Relaxed structures from a DFT study of Zr substituting for Hf at the (-111) twin boundary in monoclinic HfO2

They can include metastable forms and reference structures, such as a clean host or a free molecule. Learned potentials proposed many of the starting structures, and made any amorphous part.

A periodic cell (Hf119O240Zr), relaxed in r2SCAN:
360
Lattice="10.2331 -6.5272 0 9.9524 6.5272 0 3.0351 1.2752 31.4417" pbc="T T T"
O 1.586 0.69 0.016
O 8.314 0.69 0.016
O 15.042 0.69 0.016
O 9.955 -2.749 0.242
O 6.449 3.777 0.243
O 13.177 3.777 0.243
O 6.206 -0.593 0.444
O 12.934 -0.593 0.444
O 9.429 5.934 0.443
Hf 9.884 -4.959 0.498
Hf 6.38 1.568 0.499
Hf 13.107 1.568 0.5
Hf 8.214 -1.4 0.711
Hf 14.941 -1.4 0.711
Hf 11.437 5.127 0.71
Hf 5.002 -2.09 1.11
Hf 11.73 -2.089 1.113
Hf 8.226 4.438 1.111
O 6.924 -2.959 1.211
O 13.651 -2.958 1.21
Hf 3.201 1.526 1.224
Hf 9.93 1.526 1.224
Hf 16.659 1.526 1.223
O 10.147 3.569 1.21
O 3.415 -0.634 1.556
O 10.143 -0.634 1.557
O 16.871 -0.635 1.557
O 11.45 -4.108 1.807
O 7.946 2.419 1.808
O 14.674 2.419 1.806
O 8.669 -4.922 2.124
O 5.164 1.606 2.124
O 11.892 1.606 2.125
O 7.939 -0.948 2.769
O 14.666 -0.949 2.769
O 11.162 5.579 2.767
O 5.16 -1.783 3.15
O 11.888 -1.782 3.153
O 8.383 4.745 3.151
O 2.965 1.318 3.394
O 9.694 1.317 3.395
O 16.423 1.318 3.394
Hf 3.147 -0.87 3.68
Hf 9.875 -0.869 3.683
Hf 16.602 -0.869 3.681
O 9.716 -2.909 3.8
O 6.212 3.618 3.802
O 12.94 3.618 3.801
Hf 11.666 -3.827 3.954
Hf 8.162 2.701 3.955
Hf 14.889 2.701 3.953
Hf 8.424 -4.468 4.123
Hf 4.919 2.059 4.124
Hf 11.647 2.059 4.126
O 10.37 -5.355 4.299
O 6.866 1.173 4.299
O 13.594 1.173 4.298
Hf 6.68 -0.86 4.378
Hf 13.407 -0.859 4.381
Hf 9.904 5.666 4.377
O 6.909 -3.052 4.689
O 13.638 -3.052 4.69
O 10.133 3.475 4.691
O 4.688 0.033 4.886
O 11.415 0.033 4.891
O 18.144 0.033 4.888
O 8.603 -0.76 5.275
O 15.33 -0.757 5.274
O 11.826 5.767 5.271
O 11.457 -3.366 5.942
O 7.954 3.159 5.945
O 14.682 3.158 5.943
O 8.654 -4.191 6.311
O 5.152 2.337 6.312
O 11.877 2.338 6.314
O 6.431 -1.084 6.528
O 13.158 -1.084 6.53
O 9.655 5.442 6.527
Hf 6.669 -3.277 6.835
Hf 13.397 -3.277 6.836
Hf 9.891 3.25 6.841
O 2.973 1.215 6.945
O 9.701 1.214 6.95
O 16.431 1.215 6.953
Hf 4.924 0.324 7.084
Hf 11.647 0.325 7.094
Hf 18.379 0.322 7.082
Hf 8.404 -0.339 7.279
Hf 15.132 -0.338 7.278
Hf 11.629 6.189 7.274
O 3.623 -1.229 7.406
O 10.353 -1.231 7.412
O 17.08 -1.229 7.407
Hf 10.162 -3.266 7.525
Hf 6.659 3.262 7.527
Hf 13.385 3.264 7.524
O 10.4 -5.458 7.831
O 6.9 1.07 7.834
O 13.622 1.07 7.834
O 8.177 -2.354 8.046
O 14.905 -2.352 8.047
O 11.4 4.176 8.048
O 12.102 -3.177 8.416
O 8.598 3.353 8.424
O 15.326 3.357 8.415
O 4.723 0.748 9.077
O 18.185 0.74 9.087
O 11.442 0.75 9.094
O 1.91 -0.051 9.465
O 8.643 -0.051 9.472
O 15.369 -0.049 9.47
O 9.924 -3.488 9.672
O 6.414 3.036 9.67
O 13.147 3.038 9.67
Hf 13.368 0.847 9.98
Hf 20.105 0.836 9.982
Hf 6.662 0.854 9.989
O 6.466 -1.185 10.067
O 13.188 -1.186 10.055
O 9.685 5.335 10.074
Hf 8.411 -2.075 10.239
Hf 15.136 -2.074 10.235
Hf 11.631 4.454 10.239
Hf 11.892 -2.711 10.405
Hf 8.387 3.789 10.424
Hf 15.122 3.814 10.405
O 13.84 -3.63 10.56
O 10.347 2.897 10.567
O 17.069 2.889 10.553
Hf 3.451 0.854 10.665
Hf 10.158 0.863 10.701
Hf 16.911 0.85 10.675
O 10.363 -1.325 10.973
O 17.094 -1.335 10.963
O 13.587 5.193 10.968
O 11.671 -4.762 11.204
O 8.166 1.771 11.216
O 14.899 1.765 11.204
O 5.37 0.931 11.567
O 12.116 0.934 11.593
O 18.854 0.933 11.599
O 8.176 -1.65 12.239
O 14.891 -1.605 12.228
O 11.393 4.931 12.235
O 12.11 -2.434 12.549
O 8.6 4.092 12.574
O 15.346 4.094 12.55
O 3.182 0.617 12.801
O 9.908 0.624 12.83
O 16.654 0.62 12.8
Hf 10.132 -1.533 13.14
Hf 16.855 -1.543 13.128
O 6.385 2.948 13.122
O 13.152 2.949 13.148
Hf 13.351 4.986 13.14
Hf 11.835 -4.454 13.238
O 9.915 -3.582 13.161
Hf 15.07 2.07 13.238
Hf 8.323 2.098 13.37
Hf 5.116 1.376 13.612
Hf 11.859 1.39 13.631
Hf 18.577 1.394 13.653
O 7.079 0.532 13.804
Hf 6.948 -1.572 13.851
Hf 13.681 -1.582 13.854
O 13.872 0.582 13.915
O 20.581 0.587 13.943
Hf 10.169 4.94 13.85
O 13.608 -3.786 14.105
O 16.837 2.725 14.131
O 10.215 2.775 14.058
O 11.76 -0.701 14.342
O 4.994 -0.719 14.355
O 18.468 -0.72 14.376
O 8.858 -1.307 14.707
O 15.596 -1.325 14.697
O 12.066 5.182 14.723
O 8.062 2.779 15.446
O 5.276 2.188 15.487
O 12.025 2.2 15.517
O 18.74 2.226 15.524
O 11.53 -3.257 15.745
O 14.761 3.252 15.762
O 6.911 -1.931 16.05
O 13.645 -1.932 16.041
O 10.036 4.571 16.051
O 3.472 0.33 16.204
O 10.22 0.343 16.18
O 16.934 0.388 16.177
Zr 13.569 -4.1 16.335
Hf 10.09 2.396 16.296
Hf 16.782 2.46 16.342
Hf 4.946 -1.15 16.501
Hf 11.695 -1.134 16.502
Hf 18.441 -0.987 16.543
Hf 15.118 -0.554 16.698
Hf 8.387 -0.539 16.717
Hf 11.605 5.967 16.712
O 6.4 0.309 16.914
O 13.139 0.308 16.917
Hf 6.621 2.347 16.948
Hf 10.108 -4.094 17.002
O 19.845 0.355 16.979
Hf 13.331 2.377 17.008
O 16.627 -1.984 17.221
O 9.826 -1.947 17.306
O 13.035 4.56 17.301
O 12.004 -5.039 17.524
O 15.245 1.494 17.536
O 8.538 1.512 17.564
O 4.592 2.523 17.916
O 11.296 2.514 17.931
O 18.018 2.552 17.938
O 12.033 -1.713 18.473
O 8.535 4.816 18.472
O 15.251 4.812 18.475
O 14.852 -0.887 18.822
O 8.096 -0.851 18.857
O 11.319 5.669 18.852
O 6.794 2.584 19.138
O 10.296 -3.932 19.161
O 13.524 2.585 19.163
Hf 16.814 -1.778 19.404
Hf 10.072 -1.746 19.44
Hf 13.296 4.774 19.433
O 3.548 0.296 19.475
O 10.281 0.294 19.495
O 17.017 0.288 19.455
Hf 11.811 -5.355 19.67
Hf 8.309 1.18 19.676
Hf 15.047 1.165 19.666
Hf 4.824 1.851 19.86
Hf 11.548 1.854 19.864
Hf 18.275 1.855 19.866
O 13.095 -3.81 20.054
Hf 6.577 -1.77 20.084
Hf 13.313 -1.775 20.078
O 9.59 2.721 20.084
O 16.312 2.714 20.075
Hf 9.804 4.756 20.087
O 6.339 0.415 20.401
O 13.079 0.403 20.388
O 19.795 0.415 20.4
O 15.29 -2.657 20.629
O 8.554 -2.65 20.638
O 11.783 3.876 20.637
O 11.375 -1.831 20.995
O 18.089 -1.829 20.986
O 14.592 4.705 20.995
O 8.525 0.684 21.664
O 15.259 0.679 21.653
O 21.982 0.69 21.655
O 4.593 1.547 22.031
O 11.328 1.544 22.034
O 18.05 1.548 22.032
O 6.812 -1.557 22.248
O 13.546 -1.56 22.243
O 10.035 4.97 22.246
Hf 13.311 0.627 22.546
O 10.276 -3.853 22.634
Hf 6.579 0.63 22.553
Hf 20.035 0.633 22.551
O 6.774 2.672 22.63
O 13.503 2.671 22.631
Hf 8.321 -2.961 22.819
Hf 15.052 -2.963 22.815
Hf 11.547 3.563 22.817
Hf 11.576 -2.311 22.984
Hf 8.069 4.217 22.979
Hf 14.798 4.216 22.984
O 9.62 -1.419 23.165
O 16.349 -1.42 23.165
Hf 3.085 0.623 23.246
Hf 9.815 0.623 23.247
Hf 16.543 0.623 23.246
O 12.842 5.108 23.163
O 9.579 2.811 23.549
O 13.082 -3.716 23.55
O 16.306 2.811 23.551
O 5.068 -0.292 23.764
O 11.801 -0.294 23.762
O 18.525 -0.291 23.761
O 7.866 0.568 24.141
O 14.596 0.565 24.135
O 21.324 0.566 24.137
O 15.257 -3.444 24.803
O 11.752 3.085 24.805
O 18.48 3.085 24.806
O 11.338 -2.619 25.164
O 7.833 3.909 25.16
O 14.561 3.909 25.163
O 3.322 0.843 25.396
O 10.052 0.843 25.397
O 16.779 0.843 25.397
Hf 13.318 -3.502 25.716
O 6.803 -1.463 25.73
O 13.533 -1.464 25.729
Hf 9.813 3.026 25.715
Hf 16.541 3.026 25.717
O 10.027 5.064 25.729
Hf 11.573 -0.598 25.934
Hf 18.301 -0.598 25.934
Hf 14.796 5.93 25.935
Hf 8.082 0.084 26.127
Hf 14.81 0.084 26.125
Hf 11.305 6.612 26.126
O 6.111 0.963 26.314
O 12.841 0.963 26.311
O 19.568 0.963 26.311
Hf 9.822 -3.516 26.374
Hf 6.318 3.01 26.372
Hf 13.046 3.011 26.373
O 9.598 -1.329 26.645
O 16.326 -1.33 26.644
O 12.821 5.198 26.645
O 11.795 -4.412 26.947
O 8.291 2.115 26.947
O 15.019 2.115 26.947
O 14.591 -3.562 27.325
O 11.086 2.965 27.325
O 17.814 2.965 27.326
O 11.82 -1.266 27.87
O 18.548 -1.266 27.869
O 15.043 5.26 27.87
O 7.869 -0.234 28.265
O 14.598 -0.233 28.263
O 11.093 6.294 28.264
O 10.062 -3.308 28.506
O 6.558 3.219 28.505
O 13.286 3.219 28.506
Hf 9.783 -1.123 28.807
Hf 16.511 -1.123 28.806
Hf 13.006 5.404 28.806
O 3.26 0.945 28.892
O 9.989 0.945 28.893
O 16.717 0.945 28.893
Hf 7.999 1.807 29.09
Hf 14.727 1.807 29.089
Hf 21.456 1.807 29.089
Hf 4.697 2.397 29.3
Hf 11.425 2.397 29.301
Hf 18.154 2.397 29.301
Hf 13.049 -1.167 29.467
Hf 9.544 5.36 29.467
Hf 16.272 5.36 29.467
O 6.168 0.906 29.619
O 12.897 0.906 29.619
O 19.625 0.906 29.619
O 12.976 -3.325 29.751
O 9.471 3.202 29.751
O 16.2 3.202 29.752
O 8.346 -1.969 30.069
O 15.074 -1.971 30.065
O 11.569 4.558 30.067
O 11.101 -0.965 30.292
O 17.829 -0.965 30.292
O 14.324 5.562 30.292
O 7.506 2.591 31.098
O 14.234 2.591 31.098
O 20.963 2.591 31.098

A periodic cell (Hf119O240Zr), relaxed in r2SCAN:
360
Lattice="10.2331 -6.5272 0 9.9524 6.5272 0 3.0351 1.2752 31.4417" pbc="T T T"
O 1.641 0.699 0.037
O 8.369 0.699 0.037
O 15.098 0.699 0.037
O 10.006 -2.742 0.265
O 6.502 3.785 0.265
O 13.23 3.785 0.265
Hf 9.94 -4.951 0.519
O 6.261 -0.585 0.465
O 12.99 -0.585 0.465
Hf 6.435 1.576 0.519
Hf 13.164 1.576 0.519
O 9.485 5.942 0.465
Hf 8.269 -1.392 0.731
Hf 14.997 -1.392 0.731
Hf 11.493 5.135 0.731
Hf 5.058 -2.082 1.128
Hf 11.786 -2.082 1.127
Hf 8.281 4.445 1.128
O 6.979 -2.951 1.232
O 13.708 -2.951 1.232
Hf 3.257 1.534 1.243
Hf 9.986 1.534 1.244
Hf 16.714 1.534 1.244
O 10.203 3.576 1.232
O 3.472 -0.626 1.576
O 10.2 -0.626 1.576
O 16.929 -0.626 1.576
O 11.506 -4.1 1.827
O 8.002 2.428 1.828
O 14.73 2.428 1.827
O 8.725 -4.914 2.144
O 5.221 1.613 2.144
O 11.949 1.614 2.144
O 7.997 -0.941 2.789
O 14.726 -0.941 2.789
O 11.221 5.586 2.789
O 5.218 -1.774 3.17
O 11.946 -1.774 3.17
O 8.442 4.753 3.171
O 3.023 1.325 3.414
O 9.752 1.325 3.415
O 16.48 1.325 3.415
Hf 3.206 -0.862 3.7
Hf 9.935 -0.862 3.7
Hf 16.663 -0.862 3.7
O 9.775 -2.901 3.821
O 6.271 3.626 3.821
O 12.999 3.626 3.821
Hf 11.725 -3.818 3.972
Hf 8.22 2.709 3.972
Hf 14.949 2.709 3.972
Hf 8.483 -4.461 4.142
Hf 4.978 2.067 4.142
Hf 11.707 2.067 4.142
O 10.429 -5.347 4.317
O 6.925 1.18 4.318
O 13.653 1.18 4.318
Hf 6.739 -0.853 4.397
Hf 13.467 -0.853 4.397
Hf 9.963 5.674 4.397
O 6.97 -3.044 4.708
O 13.698 -3.044 4.708
O 10.194 3.483 4.709
O 4.747 0.041 4.908
O 11.475 0.04 4.908
O 18.204 0.04 4.908
O 8.663 -0.751 5.293
O 15.391 -0.751 5.293
O 11.886 5.777 5.293
O 11.519 -3.361 5.962
O 8.015 3.166 5.963
O 14.743 3.166 5.963
O 8.716 -4.183 6.332
O 5.211 2.345 6.332
O 11.94 2.344 6.332
O 6.492 -1.078 6.547
O 13.22 -1.078 6.547
O 9.716 5.449 6.548
Hf 6.731 -3.27 6.855
Hf 13.459 -3.27 6.855
Hf 9.955 3.257 6.855
O 3.036 1.221 6.971
O 9.765 1.221 6.97
O 16.493 1.221 6.971
Hf 4.984 0.33 7.102
Hf 11.713 0.33 7.102
Hf 18.441 0.33 7.103
Hf 1.738 -0.332 7.296
Hf 8.467 -0.332 7.295
Hf 15.195 -0.331 7.296
O 3.686 -1.223 7.427
O 10.415 -1.223 7.427
O 17.143 -1.223 7.429
Hf 10.224 -3.259 7.543
Hf 6.72 3.268 7.544
Hf 13.448 3.269 7.543
O 10.464 -5.451 7.851
O 6.959 1.076 7.851
O 13.687 1.077 7.85
O 8.239 -2.346 8.067
O 14.968 -2.346 8.067
O 11.463 4.181 8.067
O 12.164 -3.166 8.435
O 8.66 3.359 8.436
O 15.388 3.361 8.435
O 4.788 0.747 9.105
O 11.517 0.749 9.105
O 18.246 0.751 9.105
O 1.976 -0.043 9.491
O 8.704 -0.043 9.489
O 15.431 -0.041 9.49
O 9.986 -3.484 9.69
O 6.48 3.04 9.69
O 13.21 3.043 9.689
Hf 6.712 0.851 10.001
Hf 13.441 0.852 10.001
Hf 20.169 0.851 10.002
O 6.527 -1.182 10.082
O 13.254 -1.181 10.08
O 9.75 5.345 10.081
Hf 8.473 -2.068 10.257
Hf 15.201 -2.068 10.256
Hf 11.697 4.459 10.257
Hf 11.959 -2.71 10.425
Hf 8.455 3.817 10.426
Hf 15.183 3.817 10.426
O 13.908 -3.628 10.575
O 10.405 2.899 10.576
O 17.133 2.9 10.576
Hf 3.517 0.859 10.698
Hf 10.246 0.859 10.697
Hf 16.974 0.86 10.699
O 10.427 -1.326 10.984
O 17.155 -1.326 10.975
O 13.651 5.2 10.985
O 11.738 -4.755 11.227
O 8.234 1.77 11.226
O 14.961 1.773 11.227
O 5.454 0.936 11.611
O 12.182 0.94 11.61
O 18.913 0.937 11.611
O 8.23 -1.617 12.256
O 14.947 -1.618 12.252
O 11.454 4.912 12.256
O 12.176 -2.428 12.572
O 8.681 4.092 12.571
O 15.402 4.098 12.572
O 3.251 0.624 12.823
O 9.979 0.624 12.822
O 16.709 0.638 12.821
O 9.977 -3.578 13.169
Hf 10.193 -1.536 13.156
Zr 16.924 -1.542 13.165
O 6.471 2.935 13.162
O 13.2 2.949 13.169
Hf 13.418 4.99 13.156
Hf 11.899 -4.448 13.267
Hf 8.396 2.073 13.268
Hf 15.123 2.081 13.269
Hf 5.18 1.385 13.672
Hf 11.911 1.391 13.67
Hf 18.64 1.393 13.671
Hf 7.016 -1.58 13.883
Hf 13.738 -1.577 13.88
O 7.192 0.581 13.94
O 13.919 0.584 13.934
O 20.652 0.586 13.936
Hf 10.242 4.95 13.884
O 13.674 -3.786 14.137
O 10.171 2.738 14.139
O 16.899 2.743 14.14
O 5.082 -0.701 14.363
O 11.809 -0.698 14.363
O 18.552 -0.69 14.371
O 8.926 -1.326 14.724
O 15.647 -1.324 14.727
O 12.15 5.201 14.723
O 5.332 2.233 15.528
O 12.061 2.232 15.53
O 18.788 2.231 15.531
O 11.59 -3.287 15.756
O 8.084 3.243 15.752
O 14.815 3.237 15.755
O 6.961 -1.934 16.072
O 13.688 -1.935 16.073
O 10.186 4.592 16.073
O 3.536 0.362 16.2
O 10.263 0.362 16.202
O 16.989 0.361 16.201
Hf 13.617 -4.091 16.355
Hf 10.113 2.435 16.355
Hf 16.841 2.434 16.356
Hf 5.007 -1.129 16.523
Hf 11.734 -1.13 16.523
Hf 18.465 -1.128 16.525
Hf 8.433 -0.539 16.733
Hf 15.159 -0.538 16.739
Hf 11.659 5.988 16.734
O 6.443 0.324 16.929
O 13.171 0.324 16.929
O 19.902 0.324 16.932
Hf 10.155 -4.136 17.016
Hf 6.649 2.393 17.014
Hf 13.378 2.392 17.016
O 9.875 -1.952 17.316
O 16.604 -1.951 17.317
O 13.1 4.576 17.316
O 12.069 -5.026 17.556
O 8.563 1.503 17.555
O 15.291 1.502 17.559
O 4.614 2.535 17.951
O 11.343 2.534 17.952
O 18.071 2.534 17.952
O 12.077 -1.698 18.496
O 8.573 4.828 18.497
O 15.302 4.827 18.496
O 8.144 -0.846 18.873
O 14.872 -0.847 18.875
O 11.368 5.68 18.874
O 10.342 -3.93 19.177
O 6.837 2.597 19.176
O 13.565 2.597 19.177
Hf 10.117 -1.743 19.449
Hf 13.342 4.784 19.45
Hf 16.846 -1.743 19.45
O 3.595 0.305 19.506
O 10.323 0.305 19.507
O 17.052 0.305 19.507
Hf 11.859 -5.344 19.696
Hf 8.354 1.184 19.695
Hf 15.082 1.184 19.697
Hf 4.863 1.865 19.887
Hf 11.591 1.865 19.888
Hf 18.32 1.865 19.888
O 13.136 -3.797 20.092
Hf 6.623 -1.759 20.105
Hf 13.35 -1.759 20.106
O 9.632 2.731 20.092
O 16.36 2.731 20.094
Hf 9.847 4.768 20.106
O 6.385 0.425 20.423
O 13.113 0.425 20.424
O 19.842 0.424 20.424
O 8.602 -2.641 20.657
O 15.331 -2.641 20.658
O 11.826 3.886 20.658
O 11.412 -1.816 21.016
O 18.141 -1.817 21.016
O 14.637 4.711 21.016
O 8.57 0.699 21.682
O 15.299 0.699 21.683
O 11.795 7.226 21.682
O 4.639 1.559 22.057
O 11.368 1.56 22.058
O 18.096 1.559 22.058
O 6.859 -1.545 22.27
O 13.588 -1.545 22.27
O 10.083 4.982 22.27
Hf 6.624 0.643 22.574
Hf 13.352 0.643 22.575
Hf 20.081 0.643 22.574
O 10.323 -3.842 22.656
O 6.818 2.685 22.656
O 13.547 2.685 22.655
Hf 8.368 -2.95 22.84
Hf 15.096 -2.95 22.84
Hf 11.592 3.578 22.84
Hf 11.62 -2.299 23.005
Hf 8.116 4.229 23.005
Hf 14.844 4.229 23.004
O 9.665 -1.406 23.188
O 16.393 -1.406 23.188
O 12.889 5.121 23.188
Hf 3.131 0.636 23.27
Hf 9.859 0.636 23.27
Hf 16.588 0.636 23.27
O 13.129 -3.703 23.574
O 9.624 2.824 23.574
O 16.353 2.824 23.574
O 5.116 -0.28 23.786
O 11.844 -0.28 23.786
O 18.572 -0.28 23.786
O 7.913 0.58 24.162
O 14.641 0.581 24.162
O 21.37 0.58 24.162
O 15.304 -3.432 24.828
O 11.799 3.095 24.828
O 18.528 3.095 24.828
O 11.386 -2.607 25.186
O 7.881 3.92 25.186
O 14.61 3.92 25.186
O 3.37 0.855 25.42
O 10.098 0.855 25.42
O 16.827 0.855 25.42
Hf 13.365 -3.489 25.739
Hf 9.861 3.038 25.739
Hf 16.589 3.038 25.739
O 6.852 -1.452 25.75
O 13.58 -1.452 25.75
O 10.076 5.075 25.75
Hf 11.621 -0.586 25.956
Hf 18.349 -0.586 25.956
Hf 14.844 5.941 25.956
Hf 8.13 0.095 26.148
Hf 14.858 0.095 26.148
Hf 11.354 6.622 26.148
O 6.16 0.974 26.337
O 12.888 0.974 26.337
O 19.617 0.974 26.337
Hf 9.87 -3.505 26.394
Hf 6.366 3.022 26.395
Hf 13.094 3.022 26.395
O 9.647 -1.318 26.667
O 16.375 -1.318 26.667
O 12.871 5.209 26.667
O 11.844 -4.401 26.97
O 8.339 2.126 26.97
O 15.068 2.126 26.97
O 14.639 -3.548 27.348
O 11.135 2.979 27.348
O 17.863 2.979 27.348
O 11.87 -1.258 27.891
O 18.599 -1.258 27.891
O 15.094 5.269 27.891
O 7.92 -0.224 28.287
O 14.649 -0.224 28.287
O 11.144 6.303 28.287
O 10.112 -3.297 28.529
O 6.607 3.23 28.529
O 13.336 3.23 28.529
Hf 9.834 -1.113 28.828
Hf 16.562 -1.113 28.828
Hf 13.058 5.414 28.828
O 3.312 0.954 28.913
O 10.041 0.954 28.913
O 16.769 0.954 28.913
Hf 8.05 1.816 29.11
Hf 14.778 1.816 29.11
Hf 21.507 1.817 29.11
Hf 4.749 2.406 29.321
Hf 11.477 2.406 29.321
Hf 18.206 2.406 29.321
Hf 13.1 -1.158 29.488
Hf 9.595 5.369 29.488
Hf 16.324 5.369 29.488
O 6.22 0.915 29.64
O 12.948 0.915 29.64
O 19.677 0.915 29.64
O 13.029 -3.316 29.772
O 9.524 3.211 29.772
O 16.253 3.211 29.772
O 8.398 -1.957 30.094
O 15.127 -1.957 30.094
O 11.622 4.57 30.094
O 11.153 -0.955 30.313
O 17.882 -0.955 30.313
O 14.377 5.572 30.313
O 7.561 2.598 31.119
O 14.289 2.599 31.119
O 21.018 2.598 31.119
